Within DFT (LDA), ordered CdSe0.5Te0.5 (P-4m2) (ε_[100] = +3%, uniaxial) is found to have an average electron effective mass of 0.04 m_e.
Within DFT (r2SCAN), W2MoSiC4 (P3m1) (P3m1 ordering, 40% unlike pairs) is found to have an average volume per atom of 12.1 A^3/atom.
Within PBEsol+D3(BJ), Cu2ZnSnS4 (P-42c) (remark: doubtful: the gap is so narrow that the bands may be crossed or inverted) is found to have a calculated minimum direct energy gap of 0.114 eV.
Ca3Ta2O3S4 (P63) was studied in DFT (r2SCAN), where its average volume per atom equals 18.6 A^3/atom.